DFT results

formula; space group; system; method; remark; result
ordered CdAs1.5P0.5; C2, #5; -; DFT (PBEsol); -; electron effective mass 0.23 m0
niobium arsenide; I4_1md, #109; substitutional Ti impurity at the Nb site (Ti_Nb), site fraction 1/18; MACE-MPA-0 (machine-learned potential); -; substitutional energy -0.41 eV
ScNbGa2; P4/mmm; (110) surface, 6.1 Å film; DFT (PBEsol); -; workfunction 3.91 eV
L10 NiFe; -; (101) face, 12.1 Å thick film; DFT (PBEsol); -; specific surface energy 2.52 J m-2
MnP-type iridium monosilicide; Pnma, #62; (001) face, 6.3 Å thick film; DFT (PBE); doubtful: it includes the strain energy of another functional's geometry; specific surface energy 2.19 J m-2
Ni4As3Bi; Pmm2, #25; -; DFT (PBE); -; DOS within ~0.4 eV of E_F 0.638 states/eV per atom
PbZnS2; R3m; -; HSE06@PBE; -; theoretical min. direct gap 2.339 eV
VWN2; Imm2, #44; substitutional Nb impurity at the vanadium site (Nb_V), site fraction 1/8; BLYP; doubtful: it includes the strain energy of another functional's geometry; substitutional energy 0.65 eV
In2GaAl2As5; R3m, #160; (11-20) face, 6.3 Å thick film; DFT (PBE); -; specific surface energy 0.56 J m-2
Mo4S3Se2Te3; P3m1; -; PBE+D3(BJ); -; theoretical energy of the lowest unoccupied state relative to the highest occupied state 0.050 eV
clinoenstatite-type magnesium metagermanate; -; (001) face, 10.3 Å thick film; DFT-LDA; -; conduction band minimum below the vacuum level 4.89 eV
Ag2PdSn; Pmmn; (100) surface, 7.0 Å film; DFT (PBEsol); -; workfunction 4.63 eV
Al4P2AsSb; R3m, #160; (11-20) face, 10.1 Å thick film; DFT-LDA; -; conduction band minimum below the vacuum level 4.76 eV
2H-SiC; P63mc; (10-10) surface, 10.7 Å film, hydrogen-capped; PBE0@PBE; -; valence band maximum below the vacuum level 5.92 eV
tetratantalum hafnium pentacarbide; R-3m, #166; substitutional Ti impurity at the Hf site (Ti_Hf), site fraction 1/4; r2SCAN+D3(BJ); doubtful: it includes the strain energy of another functional's geometry; substitutional energy 0.22 eV
AuIn2; P4/nmm, #129; (100) face, 7.1 Å thick film; r2SCAN+rVV10; -; DOS within ~0.2 eV of E_F 0.404 states/eV per atom